formula; space group; method; remark; ΔHf [eV per atom]
hafnium molybdenum chromium arsenide (Hf₉Mo₃CrAs); P6₃/mmc; DFT (PBE); -; -0.25
scandium tantalum gallium arsenide (ScTaGa₂As₂); F222; PET-OMAD-S (machine-learned potential); -; -0.46
NaLiPdH4; I-4m2; DFT-LDA; doubtful: it includes the strain energy of another functional's geometry; -0.36
Cr-Al-Sn compound Cr₂Al₅Sn; C2/m; DFT (PBE); -; 0.03